Simulation summary

With SCAN, we obtain for a Pd atom occupying a vanadium lattice site in B2 RuV in Pm-3m, No. 221 (25% Pd substitution) a mean density of states in a window of roughly ±0.4 eV centred on E_F of 0.858 states/eV per atom.

Calculations on the (100) surface of SrPd2ZnAl in I-4m2 (6.3 Å film) with OFR2 yield a mean density of states in a window of roughly ±0.2 eV centred on E_F of 0.514 states/eV per atom.

With DFT-PBEsol, we obtain for orthorhombic ordered Cd0.5Hg0.5S0.5Se0.5 in Pmn2_1, No. 31 a ΔE_f of -0.39 eV per atom.

With DFT-r2SCAN, we obtain for orthorhombic Ni3CoPt4Mn in Imm2, No. 44 an atomic volume of 13.3 Å³/atom.